First-principles data

amorphous 76.7HfO2-16.3Ta2O5-7TiO2 (mol%) was studied in DFT-r2SCAN (remark: a learned potential made the glass), where its static dielectric constant equals 18.738.